Simulation summary

BeZn3Te4 (P-4m2) | r²SCAN | calculated E_gap: 2.2 eV
Li2TaBiSe6 (R-3) | PBEsol | formation energy from the elements: -0.6 eV/atom